DFT results

| formula | symmetry | method | result |
|---|---|---|---|
| Ti₂TaZn₆ | P6/mmm | DFT-r2SCAN | mean Bader basin volume (Ti) 11.8 Å³; mean Bader basin volume (Ta) 16.4 Å³; mean Bader basin volume (Zn) 15.8 Å³ |
| Ca₂Zn₃Ga₄Sn | P4̄m2 | DFT-r2SCAN | states at Fermi level with spin-orbit coupling 0.19 per eV per atom |